{"compound": "monoclinic As2Se3", "space_group": "P21/c", "system": "As-site Nb (NbAs), Wyckoff position 4e, coordinated by 3 Se at 2.43 Å on average", "method": "HSE06 hybrid DFT", "remark": "less sure for a partly filled d or f shell", "(2+/1+) defect level above the top of the valence band [eV]": 0.41, "(2+/1+) defect level below the bottom of the conduction band [eV]": 1.62, "(1+/0) defect level above the top of the valence band [eV]": 0.87, "(1+/0) defect level below the bottom of the conduction band [eV]": 1.16}
{"compound": "reaction in which OH⁻ cleaves the B–O bond of the borosilicate glass model fragment B(OH)2-OSi(OH)3 in an aqueous medium", "system": "1 extra explicit H2O, 1 M etchant, associative mechanism", "method": "B3LYP-D4/C-PCM", "remark": "this method missed its lab check; with so few waters the barrier may be far off", "free-energy increase ΔG at 25 °C between the two states identified by ωB97M-V as setting the barrier [kJ mol⁻¹]": 47.1}
{"compound": "isolated Mg adatom on the bare AlN(10-10) surface", "system": "not reacted with the substrate", "method": "DFT (PBEsol)", "remark": "the same calculation in r2SCAN+rVV10 missed its lab check", "energy released on adsorbing a free atom from vacuum (positive if exothermic) [eV]": 1.44}
{"compound": "rutile GeO2", "space_group": "P42/mnm", "system": "Ge-site Tc (TcGe), spin state with total moment 3 μB for defect charge 0 and 2 μB for defect charge -1", "method": "DD-r2SCAN", "remark": "such barriers missed their lab check, and real ones can be far lower", "classical barrier for electron capture at charge state 0 (configuration-coordinate diagram) [eV]": 0.00, "Marcus electron-capture barrier, q = 0 [eV]": 0.00}